Calculated properties

Compound  Theory  Remark  Result
reaction ZrHCp2Cl* + H* → ZrCp2Cl* + H2* on Al-terminated D023-ZrAl3(110)  rev-vdW-DF2  this method puts whole depositions too far uphill  energy change of the surface reaction, each species adsorbed on its own 0.71 eV
reaction Mo(PhMe)2(g) + 3 H2(g) → Mo(s) + PhMe(g) + 7/2 C2H4(g)  rev-vdW-DF2  this method missed its lab check, putting depositions too far uphill  electronic reaction energy ΔE$_{r}$ 0.00 eV; free energy change of the reaction at 200 °C, 1 bar of each gas -0.75 eV; free energy change of the reaction at 300 °C, 1 bar of each gas -0.98 eV; free energy change of the reaction at 400 °C, 1 bar of each gas -1.20 eV